AuNiPdTi, (100) thin film, slab thickness of about 8 Å
functional: DFT-r2SCAN
remark: doubtful: the cells may be in different spin or electronic states, so their differences needn't come from the stated change
density of states within about 0.2 eV of the Fermi level: 0.868 states/eV per atom

(11-20) C2Mo3N2Ta surface [P-6m2, No. 187], film thickness 7.2 Å
functional: vdW-DF-cx
work function: 4.18 eV

Ga3InSb4 [Pmm2, No. 25], point defect Va_Sb⁰ (next to 4 Ga), supercell of 32 atoms
functional: r²SCAN+rVV10+SOC
calculated gap between filled and empty levels: 0.000 eV

(110) AgAl8 surface [I4/mmm, No. 139], film thickness 12.1 Å
functional: EAM (force field)
surface energy: 0.96 J/m²

(110) CuFePd3 surface [Cmcm, No. 63], film thickness 7.6 Å
functional: vdW-DF-C09
remark: doubtful
spin polarisation near the Fermi level: -55.94 %

S4Se2Sn3 [R3, No. 146], nanosheet, thickness 1 layer
functional: HSE06+D3
remark: doubtful
ionization potential: 6.91 eV

V5Mn6Ge [Cmmm], (010) surface, 6.0 Å film
functional: PBEsol+DMFT
largest lasting moment of a d shell in the paramagnet: 2.435 μB
largest instantaneous moment of a d shell: 3.015 μB

Ga2Se2S3 [Cm]
functional: DFT-r2SCAN
remark: doubtful: the cell and its end members may not have kept one structure
energy of mixing from Ga2Se5 and Ga2S5 in the I4/m structure: -55.65 meV/atom

(100) B2V3 surface [P4/mbm, No. 127], film thickness 5.7 Å
functional: DFT-r2SCAN
work function: 4.07 eV

Sn4GeC3 [Cm]
functional: DFT-r2SCAN
energy of formation: 0.74 eV per atom

NbS3Se5W3 [P3m1, No. 156], point defect Cl_S (site 1 of 3), 1 of 9 replaced
functional: r²SCAN+D3(BJ)
density of states within about 0.4 eV of the Fermi level: 0.302 states/eV per atom

AlLuNb2O8 [P1, No. 1], point defect Ta_Nb (6-fold site), 1 of 6 replaced
functional: DFT-PBEsol
remark: doubtful: it relaxed to a cell whose proportions differ from the given one's by over 8%
substitution energy: -0.58 eV